Computed values

At the r2SCAN level, fcc Rh symmetric tilt Σ5 (210)/[001] GB with Nb solute (Rh substitutional site, 1.8 Å off the boundary plane, 1 solute/0.81 nm²) (remark: this method missed its lab check) shows a segregation energy relative to a substitutional site in bulk Rh (negative = favorable segregation) of -0.11 eV.